| Formula | Space group | Theory | Transverse speed of sound in a polycrystal [km/s] | Elastic Debye temperature [K] |
|---|---|---|---|---|
| monoclinic Nb1 Ru5 Ta1 Ti3 | Pm, No. 6 | MACE-MPA-0 (machine-learned potential) | 2.313 | 314.8 |
| NaAg3Li4S4 | P-43m | PBE+D3(BJ) | 2.102 | 271.6 |
| monoclinic Cd6 S1 Se4 Te1 | Cm, No. 8 | PET-MAD-S 1.6 (machine-learned potential) | 1.571 | 171.2 |
| orthorhombic Al1 Ga1 Li2 O4 | C222_1, No. 20 | MACE-MPA-0 (machine-learned potential) | 3.884 | 572.9 |